Calculated properties

When an O atom (bonded to 2 In and 2 Zn; 2.59 Å from the defect) at interstitial H (charge -1; as a hydroxyl; nearest metals Zn at 2.3 Å, Zn at 2.5 Å, In at 2.8 Å, In at 2.8 Å and Zn at 2.9 Å) in amorphous indium gallium zinc oxide with an atomic ratio of In:Ga:Zn = 3:1:2 is calculated with LAK on r²SCAN geometries (remark: such values missed their lab check; a learned potential made the glass; it may ionize in a larger cell; metals trap two of the electrons, and in HSE06 such forms are almost never as stable as charge +1), the electric quadrupole coupling constant C_Q of the O-17 nucleus is 3.57 MHz.